According to PBEsol at r²SCAN's lattice, a substitutional beryllium impurity at the aluminum site complexed with an arsenic-site vacancy in zinc-blende aluminum arsenide (No. 216) (charge +2, C3v symmetry) has a mean distance from Be to 3 As neighbours (for the defect's Be, 64-site cell, one k-point) of 2.203 Å.